Computed values

Within hybrid DFT (HSE06), a (010) slab of Ba1 Cu1 Sn1 [C2/m] (8.7 Å thick film) is found to have a DOS near E_F (about ±0.2 eV) of 0.312 states/eV per atom.
Ni2 Pd1 Sn4 [R-3m] was studied in MACE-MPA-0 (machine-learned potential), where its enthalpy of formation equals -0.3 eV atom⁻¹.
A (11-20) slab of Mg2 Ni1 Si1 [P6_3/mmc] (8.2 Å thick film) was studied in DFT (r2SCAN), where its surface energy σ equals 1.1 J/m^2.
Within HSE12s, a (11-20) slab of Mg6 Y2 Zr1 [P6/mmm] (8.9 Å thick film) (remark: doubtful: it includes the strain energy of another functional's geometry) is found to have a surface energy σ of 1.0 J/m^2.
Within DFT (PBEsol), a substitutional Ni impurity at the Pt site (site 5 of 5) in Cu3 Pt12 W1 [P4/mmm] (x_Ni = 8.33%) is found to have a DOS near E_F (about ±0.4 eV) of 0.918 states/eV per atom, a DOS spin polarization near E_F of -4.86 %, a net spin magnetisation per cell of 0.773 μB and a maximum local spin moment of 0.434 μB.
Pd5 Zn4 Zr1 [P4/mmm] was studied in HSEsol, where its computed E_g equals 0.0 eV.
Within hybrid DFT (HSE06), a (010) slab of As1 Cu3 Te4 [Pmn2_1] (14.3 Å thick film) is found to have a DOS near E_F (about ±0.2 eV) of 0.392 states/eV per atom.
Within SOGGA11, a substitutional Cd impurity at the Ga site (site 3 of 3) in Al1 As3 Ga3 N1 [Pmm2] (on 1 of 12 sublattice sites) is found to have a computed HOMO-LUMO energy gap ΔE_HL of 0.000 eV.
Within DFT (PBEsol), Sc3Zn4Sn2 [P-62m] is found to have an elastic stiffness coefficient c33 of 141.7 GPa, an elastic stiffness coefficient c44 of 73.87 GPa, a frequency of the highest optical mode at Γ in the computed cell of 253.4 cm⁻¹, a Hill-averaged Poisson ratio of 0.251, a polycrystalline longitudinal elastic wave velocity v_l of 4.961 km s⁻¹ and a transverse sound velocity v_t of the polycrystalline aggregate of 2.860 km s⁻¹.
Within hybrid DFT (HSE06), Sc4Ag2ZnGa [R-3m] is found to have a DOS near E_F (about ±0.2 eV) of 0.500 states/eV per atom.
Within DFT (PBEsol), cubic BaZrO3 is found to have a bulk modulus B of 163 GPa.
Within DFT (r2SCAN), a substitutional vanadium impurity at the Ti site in γ-CuTi-type TiAg (on 1 of 16 sublattice sites) is found to have a substitutional energy of 0.7 eV.